Formula & Space group & Case & Method & Result \\
\hline
SrSnGeO5 & C2/c, monoclinic & substitutional Si on the Sn site (SiSn), 1 out of 4 & r2SCAN & energy of substitution -2.2 eV \\
cubic palladium diselenide & - & substitutional W on the Pd site (WPd), 1 out of 8 & N12 & density of states N(E) averaged over approximately E_F ± 0.4 eV 0.562 states/eV per atom \\